Computed values

Formula	System	Functional	Remark	Result
a-In–Ga–Zn–O with cation ratio In:Ga:Zn = 2:2:1	Ga atom (bonded to 4 O at 1.78 to 1.90 Å), defect-free, quenched sample 7	LAK on r2SCAN geometries	such values missed their lab check; a learned potential made the glass	⁷¹Ga quadrupolar coupling constant C_Q -20.0 MHz
amorphous indium gallium oxide with an atomic In:Ga ratio of 1:1	Ga atom (with a share of the trapped electrons; neighbours O at 1.86, 1.88, 1.98 and 2.05 Å; nearest metal In at 2.70 Å; 3.07 Å from the defect) at an O vacancy holding one H (charge -1; as H on metal; the missing O was bonded to 4 In; nearest metals In at 2.1 Å, In at 2.3 Å, In at 2.3 Å, In at 2.6 Å and Ga at 3.1 Å)	HSE06 on r2SCAN geometries	such values missed their lab check; a learned potential made the glass; it may ionize in a larger cell; metals trap two of the electrons, and in HSE06 such forms are almost never as stable as charge +1; the sign means little, as η is near 1	⁷¹Ga quadrupolar coupling constant C_Q -18.1 MHz; EFG asymmetry parameter η 0.93
a-InGaZnO$_4$ at a low density of 5.53 g/cm³	Ga atom (bonded to 4 O at 1.83 to 1.90 Å) (the 3rd highest in coupling of 4 such), defect-free, quenched sample 2	LAK on r2SCAN geometries	such values missed their lab check; a learned potential made the glass	⁷¹Ga quadrupolar coupling constant C_Q 14.2 MHz
a-In–Ga–Zn–O with cation ratio In:Ga:Zn = 1:2:1	Ga atom (bonded to 4 O; 3.93 Å from the defect) at interstitial H (charge -1; as H on metal; nearest metals Zn at 1.7 Å, In at 2.0 Å, In at 2.6 Å, Zn at 3.0 Å and Ga at 3.1 Å)	LAK on r2SCAN geometries	such values missed their lab check; a learned potential made the glass; usually not the lowest form at this charge	⁷¹Ga quadrupolar coupling constant C_Q 20.6 MHz
amorphous Ga$_2$O$_3$	Ga atom (bonded to 5 O at 1.89 to 1.95 Å), defect-free, quenched sample 1	LAK on r2SCAN geometries	such values missed their lab check; a learned potential made the glass	⁷¹Ga quadrupolar coupling constant C_Q 12.5 MHz
a-In–Ga–Zn–O with cation ratio In:Ga:Zn = 1:4:1	Ga atom (bonded to 5 O; 3.06 Å from the defect) at an O vacancy (charge +2; the missing O was bonded to 1 In and 2 Ga; nearest metals Ga at 2.1 Å, Ga at 2.3 Å, Ga at 2.5 Å, In at 2.9 Å and Ga at 2.9 Å)	LAK on r2SCAN geometries	such values missed their lab check; a learned potential made the glass	⁷¹Ga quadrupolar coupling constant C_Q -16.8 MHz
amorphous Ga-Zn oxide (Ga:Zn = 1:5)	Ga atom (bonded to 4 O; 3.76 Å from the defect) at an O vacancy (charge 0; the missing O was bonded to 1 Ga and 2 Zn; nearest metals Ga at 1.6 Å, Zn at 1.7 Å, Zn at 2.4 Å, Zn at 2.8 Å and Zn at 2.8 Å)	r²SCAN	such values missed their lab check; a learned potential made the glass	⁷¹Ga quadrupolar coupling constant C_Q -13.2 MHz; EFG asymmetry parameter η 0.66
a-In–Ga–Zn–O with cation ratio In:Ga:Zn = 1:3:2	Ga atom (bonded to 4 O; 2.86 Å from the defect) at interstitial H (charge -1; as H on metal; nearest metals In at 1.7 Å, Zn at 1.9 Å, Ga at 2.3 Å, Ga at 2.9 Å and In at 3.3 Å)	r²SCAN	such values missed their lab check; a learned potential made the glass; usually not the lowest form at this charge	⁷¹Ga quadrupolar coupling constant C_Q 13.4 MHz; EFG asymmetry parameter η 0.73